crystal	space group	theory	Y 4d orbital occupancy per atom	Y 4d-band center vs. EF (occupied states) [eV]	Sc 3d orbital occupancy per atom	Sc 3d-band center vs. EF (occupied states) [eV]	Pt 5d orbital occupancy per atom	Pt 5d-band center vs. EF (occupied states) [eV]
YScPt6	P4/mmm	DFT-r2SCAN	2.2	-3.37	1.8	-3.10	9.0	-3.19